HSE06 gives a Si dangling bond (backed by three O) with B in place of the Si near the interface of SiO2 on the polar faces of 4H-SiC (4.6 Å into the amorphous SiO2 from interface 1, the Si face, (0001), of 4H-SiC against SiO2) (remark: one site in one model; shallow levels aren't counted) a lowest-energy charge state throughout the 4H-SiC gap of 0.00 e.